DFT results

Ti3BO(010) surface (Pmn21) / r2SCAN / surface energy: 2.53 J/m2
ZrSb2 (I4/mcm), (101) surface / PBEsol / surface energy: 1.05 J/m2
Zr15WN16 (P-3m1), (10-11) surface / r2SCAN / surface energy: 1.97 J/m2
Sc-Ni-Ga compound Sc2NiGa2 (Amm2), (104) surface plane, spin polarization neglected / r2SCAN / surface energy: 1.27 J/m2